DFT results

a-SiO₂ (4.1 OH/nm²), reaction O-H* + HfCp(NMe2)3 → O-Hf(C5H5)(NMe2)2* + HNMe2 (HfCp(NMe2)3 = (cyclopentadienyl)tris(dimethylamido)hafnium) at a full inhibitor layer of butanoic acid (bound by nPrCOOH + OH* → C4H7O2* + H2O; 3.4 per nm²), surface cell area 1.45 nm², p = 10 Pa
functional: transition-state theory on optB88-vdW//r2SCAN+rVV10
remark: not checked against measurements; from a constrained structure, not a true saddle; one patch of a glass that a learned potential made; the slab has a lower form; with estimated vibrations
Arrhenius activation energy of the surface reaction starting from the adsorbed state at 250 °C: 1.19 eV
base-10 logarithm of the unimolecular rate constant from the adsorbed state in s⁻¹ at 250 °C: -1.2
lg of the reactive collision probability at the surface at 250 °C: -9.9